Computed values

When Rb2TeO3 (space group P321) (biaxially strained by +0.75% in the (0001) plane) is calculated with HSE06, the (0001) out-of-plane strain is -0.442 %.
We ran HSE06 on LaCu2InO4 (space group P-3m1) (biaxially strained by +1.5% in the (0001) plane) and found that its (0001) out-of-plane strain is -1.038 %.
When TaRhCo (space group P6_3/mmc) (biaxially strained by +1.5% in the (0001) plane) is calculated with r2SCAN, the (0001) out-of-plane strain is -0.947 %.
We ran r2SCAN on Ti3Ir2NiAl3 (space group P-62m) (+4.5% biaxial strain in the (0001) plane) and found that its (0001) out-of-plane strain is -3.457 %.
We ran r2SCAN on ε-TaN (space group P-62m) (biaxially strained by -0.8% in the (0001) plane) and found that its (0001) out-of-plane strain is 0.380 %.
When NaLi2BiI6 (space group R3) (-1.5% biaxial strain in the (0001) plane) is calculated with r2SCAN, the (0001) out-of-plane strain is 1.232 %.
We ran PBEsol on CeCuGe (space group P6_3/mmc) (biaxially strained by +1.6% in the (0001) plane) and found that its (0001) out-of-plane strain is -2.611 %.
When MgCdSTe (space group R3m) (biaxially strained by -1% in the (0001) plane) is calculated with r2SCAN, the (0001) out-of-plane strain is 0.755 %.
We ran HSE06 on SrBiAsO6 (space group P312) (biaxially strained by +2.4% in the (0001) plane) and found that its (0001) out-of-plane strain is -2.023 %.
When V2GaC (space group P63/mmc) (+3% biaxial strain in the (0001) plane) is calculated with r2SCAN, the (0001) out-of-plane strain is -2.342 %.
We ran r²SCAN+D3(BJ) on Hf2TiTe6 (space group P-3m1) (biaxially strained by -1% in the (0001) plane) and found that its (0001) out-of-plane strain is 0.506 %.
When KAlSbH (space group R3m) (+1% biaxial strain in the (0001) plane) is calculated with r2SCAN, the (0001) out-of-plane strain is -0.408 %.